When Ti(CH3NCH2)(N(CH3)2)Cl2 adsorbed on N/Ti-terminated TiN(100) is calculated with rev-vdW-DF2, the shortest Ti–N bond length between adsorbate and surface is 2.08 Å, the shortest Ti_ads–Ti_surf distance is 2.98 Å, the shortest C–Ti bond length between adsorbate and surface is 2.38 Å, the shortest N–Ti bond length between adsorbate and surface is 2.20 Å, the shortest Cl–Ti bond length between adsorbate and surface is 2.48 Å and the internal Ti-C bond length of the adsorbate is 2.31 Å.